Simulation summary

crystal	system	theory	remark	result
Si(OH)₃-H Si-H oxidation by H₂O₂ with HF, aqueous	3 further explicit waters, etchant at 1 mol/L, its parts already together, multistep oxidation	DLPNO-CCSD(T)/CBS//B3LYP-D4 plus ωB97M-V/SMD solvation	this method missed its lab check	reactant-complex free energy at 25 °C, referenced to the free reactants 25.6 kJ/mol; Gibbs free energy difference ΔG at 25 °C of transition state 1 (Si-O formation accompanied by H transfer) with respect to the sum of the isolated reactants 72.8 kJ/mol; Gibbs free energy of the intermediate (adduct) relative to the separated reactants at 25 °C 69.2 kJ/mol; second transition-state free energy at 25 °C for oxygen–hydrogen bond formation with hydrogen transfer and cleavage of the Si–H and O–O bonds, referenced to infinitely separated reactants 117.6 kJ/mol; G(product complex) − G(separated reactants) at 25 °C -476.3 kJ/mol
H2C2O4-mediated scission of the Sn–O bond of the SnO₂ cluster model Sn(OH)₃-OSn(OH)₃ in water	3 further explicit waters, etchant at 1 mol/L, a path on which the metal first binds the new group	ωB97M-V/C-PCM//B3LYP-D4	this method missed its lab check; includes the metal's uptake of water; the metal may hold too few waters; forms with a further bridge, which can be much lower, were left out	reactant-complex free energy at 25 °C, referenced to the free reactants -66.8 kJ/mol; G_rel of the 1st TS (forming Sn–O bond, 25 °C, zero at separated reactants) -65.9 kJ/mol; G(first intermediate) − G(separated reactants) at 25 °C (intermediate with the bond intact and a new non-water group on the metal) -98.6 kJ/mol; Gibbs energy at 25 °C of the second transition state, where the tin–oxygen bond forms, referenced to infinitely separated reactants -79.0 kJ/mol; Gibbs free energy of the second intermediate (bond intact, new non-water ligand on the metal) relative to the separated reactants at 25 °C -152.8 kJ/mol; G(product complex) − G(separated reactants) at 25 °C -123.5 kJ/mol
the aqueous cleavage of the Si-H bond of Si(SiH3)(OH)2-H (a cluster model of silicon) by HF with H3O⁺	3 further explicit waters, etchant at 1 mol/L, its parts already together, associative path	LC-ωPBE-D3(BJ)/SMD//B3LYP-D4	this method missed its lab check	reactant-complex free energy at 25 °C, referenced to the free reactants 22.8 kJ/mol; G_rel of the 1st TS (Si–F formation with 3-fold H transfer, 25 °C, separated reactants as reference) 53.9 kJ/mol; Gibbs free energy of the intermediate (adduct) relative to the separated reactants at 25 °C 12.6 kJ/mol; Gibbs free energy of TS2 (Si–H cleavage and 2 H transfers) relative to the separated reactants at 25 °C 73.0 kJ/mol; G(product complex) − G(separated reactants) at 25 °C -79.7 kJ/mol
aqueous cleavage of the Si-O bond of SiF-O at a corner of the cube Si8O12, whose other corners bear H (a cluster model of SiO2) by HF	3 further explicit waters, etchant at 1 mol/L, associative path	ωB97M-V/C-PCM//B3LYP-D4	this method missed its lab check	reactant-complex free energy at 25 °C, referenced to the free reactants 35.6 kJ/mol; G_rel of the 1st TS (Si–F formation with 2-fold H transfer, 25 °C, separated reactants as reference) 77.7 kJ/mol; Gibbs free energy at 25 °C of adduct intermediate Int1 referenced to the infinitely separated reactants 57.1 kJ/mol; Gibbs free energy change from the isolated reactants to the second transition state (hydrogen transfer) at 25 °C 56.5 kJ/mol; relative Gibbs energy of the adduct INT2 (25 °C, separated reactants as zero) 54.5 kJ/mol; Gibbs free energy change from the isolated reactants to transition state 3 (silicon–oxygen bond scission) at 25 °C 55.7 kJ/mol
aqueous oxidation of the Si-H bond of Si(OSiH3)2(SiH3)-H (a cluster model of silicon's native oxide) by peracetic acid with HF	3 further explicit waters, etchant at 1 mol/L, its parts already together, multistep oxidation	ωB97M-V/C-PCM//B3LYP-D4	this method missed its lab check	reactant-complex free energy at 25 °C, referenced to the free reactants 36.8 kJ/mol; Gibbs free energy difference ΔG at 25 °C of transition state 1 (Si-O formation accompanied by H transfer) with respect to the sum of the isolated reactants 73.7 kJ/mol; Gibbs free energy of the intermediate (adduct) relative to the separated reactants at 25 °C 74.6 kJ/mol; relative Gibbs free energy of transition state 2 vs. separated reactants, H–O bond forming, Si–H and O–O bonds breaking and 2 H transfers, at 25 °C 112.6 kJ/mol; G(product complex) − G(separated reactants) at 25 °C -434.8 kJ/mol
the aqueous cleavage of the Si-Si bond of SiH2(SiH3)-SiH3 (a cluster model of silicon) by HF2⁻	6 further explicit waters, etchant at 1 mol/L, associative path	LC-ωPBE-D3(BJ)/SMD//B3LYP-D4	this method missed its lab check	reactant-complex free energy at 25 °C, referenced to the free reactants 29.1 kJ/mol; G_rel of the 1st TS (forming Si–F bond, 25 °C, zero at separated reactants) 78.3 kJ/mol; Gibbs free energy at 25 °C of adduct intermediate Int1 referenced to the infinitely separated reactants 71.9 kJ/mol; second-intermediate free energy referenced to the free reactants (bond broken, entering group bonded to the centre, 25 °C) 120.7 kJ/mol; free-energy change for forming the third intermediate (cleaved bond, new group at the reaction centre) from the separated reactants at 25 °C 114.9 kJ/mol; G(product complex) − G(separated reactants) at 25 °C -43.7 kJ/mol
the aqueous cleavage of the Zr-O bond of ZrF3-OZr(OH)3 (a cluster model of ZrO2) by water	3 further explicit waters, in pure water, hydrolysis	LC-ωPBE-D3(BJ)/SMD//B3LYP-D4	this method missed its lab check; includes the metal's uptake of water; the metal may hold too few waters; forms with a further bridge, which can be much lower, were left out	reactant-complex free energy at 25 °C, referenced to the free reactants -107.0 kJ/mol; Gibbs energy of the activated complex for zirconium–oxygen bond rupture minus that of the isolated reactants at 25 °C -55.2 kJ/mol
aqueous cleavage of the Si-Ge bond of Si(OH)-Ge at a corner of a ten-atom cage cut from silicon and capped with H, as on a (111) face, with Si elsewhere (a cluster model of SiGe) by F⁻	3 further explicit waters, etchant at 1 mol/L, associative path	r2SCAN-D4/SMD//B3LYP-D4	this method missed its lab check	reactant-complex free energy at 25 °C, referenced to the free reactants 14.0 kJ/mol; G_rel of the 1st TS (forming Si–F bond, 25 °C, zero at separated reactants) 38.2 kJ/mol; Gibbs free energy at 25 °C of adduct intermediate Int1 referenced to the infinitely separated reactants 22.0 kJ/mol; second-intermediate free energy referenced to the free reactants (bond broken, entering group bonded to the centre, 25 °C) 22.1 kJ/mol; Gibbs free energy change at 25 °C from the isolated reactants to the third transition state (transfer of hydrogen) 41.0 kJ/mol; G(product complex) − G(separated reactants) at 25 °C -24.2 kJ/mol
Si-O bond cleavage in Si(OH)₂-O of ring Si(OH)₂O(SiH₂O)₃ by H₂PO₄⁻ in water (SiO₂ cluster model)	3 further explicit waters, etchant at 1 mol/L, associative path	r2SCAN-D4/SMD//B3LYP-D4	this method missed its lab check	reactant-complex free energy at 25 °C, referenced to the free reactants 0.1 kJ/mol; G_rel of the 1st TS (forming Si–O bond, 25 °C, zero at separated reactants) 45.1 kJ/mol; Gibbs free energy at 25 °C of adduct intermediate Int1 referenced to the infinitely separated reactants 37.7 kJ/mol; Gibbs free energy change from the isolated reactants to the second transition state (hydrogen transfer) at 25 °C 60.9 kJ/mol; relative Gibbs energy of the adduct INT2 (25 °C, separated reactants as zero) 63.5 kJ/mol; G(product complex) − G(separated reactants) at 25 °C 0.9 kJ/mol
aqueous-phase oxidative attack of H₂O₂ on the Ge–Ge bond of a GeH₂(GeH₃)-GeH₃ cluster representing germanium	1 further explicit water, etchant at 1 mol/L, one-step oxidation	ωB97M-V/C-PCM//B3LYP-D4	this method missed its lab check	reactant-complex free energy at 25 °C, referenced to the free reactants 44.0 kJ/mol; ΔG‡ relative to separated reactants for 2 Ge-O bonds forming, Ge-Ge bond breaking and O-O bond breaking, 25 °C 185.8 kJ/mol; G(product complex) − G(separated reactants) at 25 °C -311.9 kJ/mol
the aqueous cleavage of the Si-Ge bond of Si(GeH3)2(OH)-GeH3 (a cluster model of SiGe) by water (helped by NH3)	3 further explicit waters, etchant at 1 mol/L, direct path with no adduct	ωB97M-V/SMD//B3LYP-D4	this method missed its lab check	reactant-complex free energy at 25 °C, referenced to the free reactants 19.4 kJ/mol; ΔG(separated reactants → TS1) at 25 °C for Si–Ge cleavage with Si–O formation and H transfer 56.4 kJ/mol; intermediate free energy referenced to the free reactants (bond broken, entering group bonded to the centre, 25 °C) 18.1 kJ/mol; Gibbs free energy change from the isolated reactants to the second transition state (hydrogen transfer) at 25 °C 32.2 kJ/mol; G(product complex) − G(separated reactants) at 25 °C -60.0 kJ/mol
Hf-O bond-breaking step in wet etching of HfO₂ (modeled by the Hf(OH)₃-OHf(OH)₃ cluster) by liquid water	no further explicit waters, etchant at 1 mol/L, hydrolysis	PBE0-D3(BJ)/SMD//B3LYP-D4	this method missed its lab check; includes the metal's uptake of water; the metal may hold too few waters; forms with a further bridge, which can be much lower, were left out	reactant-complex free energy at 25 °C, referenced to the free reactants -13.6 kJ/mol; Gibbs energy of the activated complex for hafnium–oxygen bond rupture minus that of the isolated reactants at 25 °C 33.4 kJ/mol; G(product complex) − G(separated reactants) at 25 °C 28.3 kJ/mol